Simulation summary

crystal, space group, system, theory, result
GaNaKRbCl₆, P2₁, -, "derived from HSE06, and from the study of self-trapping (r²SCAN, with the carrier's self-interaction removed), with any spin-orbit correction", calculated self-trapped electron level above the VBM (any SOC correction included in the gap) 2.22 eV
Sn₄Ta₃Hf₆C₆, R3̄m, -, DFT (r2SCAN), modulus of elasticity in shear 108 GPa; Young modulus 267 GPa
Ni2SnSb, Pmmn, -, r²SCAN+rVV10, ρ 8.84 g cm⁻³; ΔE vs. competing phases -8 meV atom⁻¹; crystal binding energy relative to isolated atoms 4.30 eV atom⁻¹; DOS at EF 0.49 per eV per atom
Ba3SnO, Imma, (001) surface, r²SCAN+rVV10, specific surface energy 0.65 J/m²
Sn₃In₃Au₆Mg₃Li₇Na₂, P3m1, -, r²SCAN+rVV10, ΔEf -0.45 eV atom⁻¹
TaNi6Be, Fm-3m, (111) surface, RPBE, adsorption energy of atomic hydrogen at the GGA-RPBE level -0.68 eV; adsorption energy of atomic nitrogen at the GGA-RPBE level -0.11 eV; hydrogen adsorption energy minus nitrogen adsorption energy calculated with the RPBE functional -0.57 eV
TiNi3, P63/mmc, -, DFT (r2SCAN), mean E_vac for a set of vacancies 2.11 eV
MoTeSe, P63mc, -, r²SCAN+rVV10, compression modulus 46 GPa